monoclinic Sc$_{2}$TiN$_{3}$ (C2/m) | r2SCAN | bulk modulus B 240 GPa
hexagonal Hf$_{2}$CSb (P6$_{3}$/mmc) | r2SCAN | bulk modulus B 153 GPa
tetragonal Ru$_{3}$Si (P4/mmm) | PBEsol | bulk modulus B 308 GPa
monoclinic Ba$_{8}$IrO$_{2}$ (C2/m) | r2SCAN | bulk modulus B 10 GPa
orthorhombic Ti$_{2}$ON$_{2}$ (Cmc2$_{1}$) | r²SCAN+rVV10 | bulk modulus B 77 GPa
orthorhombic KAs (P2$_{1}$2$_{1}$2$_{1}$) | r²SCAN+rVV10 | bulk modulus B 20 GPa
σ-Ta$_{11}$Pt$_{4}$ | r2SCAN | bulk modulus B 243 GPa
cubic RhInSb (F$\bar{4}$3m) | r²SCAN+rVV10 | bulk modulus B 118 GPa